{"formula": "short-circuited Ru(0001)/HfO2(111)/Ru(0001) capacitor with a polar Pca2_1 film", "case": "6 cation planes thick, hcp Ru strained to fit the film, abrupt single-domain model, polarization counted from cubic fluorite, with 1/2 F added for each outermost cation at its top interface, polarized toward the top interface", "xc": "RPBE on r2SCAN+rVV10 geometries", "remark": "not checked against measurements; includes any change in the interface's reconstruction", "energy change from the stoichiometric interface (relative to F2 at 0 K, uncorrected) [eV per F added]": -3.19}
{"formula": "short-circuited TiN(111)/Pca2_1-ZrO2(001)/TiN(111) heterostructure with each electrode terminated by its Ti plane", "case": "8 cation planes thick, rock-salt TiN strained to fit the film, abrupt single-domain model, polarization counted from cubic fluorite, with 1/2 F added for each outermost cation at its top interface, polarized away from the top interface", "xc": "r2SCAN+rVV10", "remark": "not checked against measurements; includes any change in the interface's reconstruction", "energy change from the stoichiometric interface (relative to F2 at 0 K, uncorrected) [eV per F added]": -4.82}